Calculations on an O atom (neighbours In at 2.14 Å (which has 5 O), In at 2.17 Å (6 O), Zn at 2.18 Å (5 O), In at 2.19 Å (6 O); 2.9 Å from the defect) at an O vacancy holding one H (charge +1; as H on metal; the missing O was bonded to 1 In and 2 Ga; nearest metals Ga at 1.7 Å, In at 2.7 Å, Ga at 2.9 Å, Ga at 3.0 Å and Zn at 3.1 Å) in amorphous In-Ga-Zn-O (In:Ga:Zn = 1:2:1) with r²SCAN (remark: such values missed their lab check; a learned potential made the glass) yield a ¹⁷O quadrupolar coupling constant C_Q of -3.34 MHz and an electric-field-gradient (EFG) asymmetry η of 0.86.